Calculated properties

With BEEF-vdW, we obtain for the (11-20) surface of YGaSe2 [R-3m] (10.1 Å film) (remark: doubtful: it includes the strain energy of another functional's geometry) a surface energy of 0.7 J/m^2.
Calculations on the ordered Sr$_{0.5}$Ca$_{2.5}$Mg$_{2}$ (110) surface [P4/mmm, #123] (d$_{slab}$ = 8.4 Å) with DFT (PBEsol) yield a surface energy of 0.6 J/m^2.
Calculations on the Au$_{2}$AgAl (110) surface [P4/mmm, #123] (d$_{slab}$ = 8.7 Å) with PET-OMat-S (machine-learned potential) yield a surface energy of 0.7 J/m^2.
With r2SCAN+D3(BJ), we obtain for the Ag$_{2}$ZnF$_{5}$ (001) surface [Cmcm, #63] (d$_{slab}$ = 10.6 Å) a surface energy of 0.3 J/m^2.